At the HSE06 level, C on O's site in HfZrO4 (Pc) (polar orthorhombic phase, Hf and Zr in alternate (001) planes, charge -1, spin 1/2, on the O site with 2 Hf and 2 Zr at a mean 2.19 Å, about C1 symmetry, nucleus: Zr with 6 O at 2.04 to 2.32 Å and 1 C at 2.19 Å, 2.19 Å from the atom with the most spin) (remark: this charge is never the stable one) shows a f-projected spin magnetization within the atom's PAW sphere of 0.001 electrons.